When V_O + N near the interface of a-Al2O3 on a-InGaZnO4 (1.4 Å from interface 2 on the amorphous Al2O3 side) is calculated with r²SCAN (remark: one site in one model; a nearby site is lower; a lower state of another sort isn't counted; a lower structure may be missing; not checked against measurements), the reaction energy of passivation with N2 as the atomic reservoir, E_F at midgap of amorphous InGaZnO4 (negative if exothermic) is 2.27 eV and the reaction energy of passivation by NH3 with release of 3/2 H2, Fermi level at midgap of amorphous InGaZnO4 (negative = exothermic) is 3.26 eV. When the band of the Si-Si stretch of SiH3 bonded to Si (mixed with the motion of the slab's own bonds; one mode per cell) at the reacting site after the step Si2H6(g) → SiH3* + SiH3* (at the two atoms of one dimer (bare Si and bare Ge)) on otherwise H-terminated Si(001)-2×1 (in-plane cell area of 2.4 nm²) is calculated with GGA-PBEsol (remark: not checked against measurements; the product may have lower forms; rough, from few k-points), the in-plane infrared intensity I_x + I_y per cell is 1.3 km/mol. We ran ωB97M-V/SMD//B3LYP-D4 with no outer waters on aqueous [Sc(C3H2O4)(H2O)4]⁺ (octahedral, singlet, ligand bound by 2 carboxyl O; ligand, in any protonation state: malonate) and found that its lowest Sc–O(carboxyl) Wiberg bond index is 0.55, its max WBI(Sc–O_carboxyl) is 0.57, its minimum Sc–water Wiberg bond order is 0.33 and its Sc–H₂O Wiberg bond order (highest value) is 0.36. When a short-circuited Mo(110)/Hf0.5Zr0.5O2(001)/Mo(110) capacitor with a polar Pca2_1 film (8 cation planes thick, ordered alloy, bcc Mo strained to fit the film, single domain, polarization counted from cubic fluorite, with Si in place of all the outermost cations at its top interface, at the top electrode) is calculated with r2SCAN+rVV10 (remark: this method missed its lab check; an interface reacted; includes any change in the interface's bonding), the n-type SBH difference between polarization states (away from minus toward the electrode) is 0.64 eV, the n-type SBH difference between polarization states (away from minus toward the electrode, scaled to large film thickness) is 0.70 eV and the λ_eff is 0.057 Å. When C in Fd-3m (in compression along [111], other stresses relaxed) is calculated with HSE06 on r2SCAN geometries (remark: on a coarse k-mesh that may miss the band edges), the E_g at the highest stress reached with r2SCAN is 1.14 eV. When the gas-phase reaction Pd(allyl)(hfac) → Pd(allyl) + hfac (hfac: hexafluoroacetylacetonato) is calculated with PBE0-D3(BJ) (remark: not checked against measurements), the BDE at 298 K is 411.0 kJ mol⁻¹ and the reaction entropy at 298 K and 1 bar is 228 J/(mol K). When an O atom (bonded to 2 In and 1 Ga; 3.38 Å from the defect) at an O vacancy holding one H (charge +1; as H on metal; the missing O was bonded to 1 In and 3 Zn; nearest metals Zn at 1.9 Å, Zn at 2.3 Å, In at 2.6 Å, Zn at 2.9 Å and Ga at 3.2 Å) in amorphous InGaZnO4 (cooled at 270 K/ps) is calculated with r²SCAN (remark: not checked against measurements; a learned potential made the glass; includes a lasting rearrangement of the glass; without the cell's charged background, about 0.2 eV higher per unit of positive charge; with the core hole its sign may differ), the initial-state oxygen 1s core-electron binding energy minus its mean value in the film without defects is 0.08 eV and the initial-state ΔBE(O 1s) vs. the same atom without the defect is -0.17 eV. When a substitutional Ga impurity at the Mo site (GaMo) in 3R-MoS2 is calculated with DD-RSH-CAM (remark: this method missed its lab check on levels), the zero-phonon line for electron capture in charge state 0 is 1.07 eV, the reorganization energy for electron capture by the q = 0 defect is 0.06 eV, the photoluminescence peak energy for radiative recombination of a conduction-band electron with the defect in charge state 0 is 1.01 eV and the photoluminescence linewidth at 300 K for recombination of a conduction-band electron with the defect in charge state 0 is 0.14 eV. When the gas-phase reaction Al(CH3CH(CH3)O)(CH3)2 + cyclo[NHSiH2NHSiH2] → Al(NHSiH2NHSiH2CH3)(CH3CH(CH3)O)(CH3) (second reactant: a molecular model of a silazane ring of two Si; surface modeled: silicon nitride) is calculated with PBE0-D3(BJ)//ωB97X-D3(BJ) (remark: not checked against measurements; the new group bends back onto the metal, which a surface may not allow; a structure keeps a stray imaginary mode), the Δ_rH(298 K) is -169.2 kJ mol⁻¹. We ran PBE0-D3(BJ)//ωB97X-D3(BJ) on gaseous GaI (name: gallium monoiodide) and found that its first vertical ionization energy is 8.98 eV. We ran r2SCAN-D4//ωB97X-D3(BJ) on the gas-phase dissociative ionization e⁻ + InF(NH2)2 → In(NH2)2⁺ + F + 2 e⁻ (remark: not checked against measurements) and found that its thermochemical threshold E_th(0 K) is 11.56 eV. We ran RPBE//rev-vdW-DF2 on the reaction Cu(hfac)(vtms)* + H* → Cu(vtms)* + Hhfac* on Al-terminated θ-CuAl2(001) (Hhfac: hexafluoroacetylacetone (enol), hfac: hexafluoroacetylacetonate, vtms: vinyltrimethylsilane, SiC5H12) (remark: this method puts whole depositions too far uphill) and found that its energy of reaction with all species adsorbed separately is -0.43 eV.